{"compound": "H/Os(0001) (single adatom)", "method": "r²SCAN+rVV10", "distance to the nearest Os atom (at the easiest hop's saddle) [Å]": 1.84, "height above the clean surface's outermost atom (at the easiest hop's saddle) [Å]": 1.22, "Bader charge (at the easiest hop's saddle) [e]": -0.23, "magnitude of its Hirshfeld spin moment (at the easiest hop's saddle) [μB]": 0.00}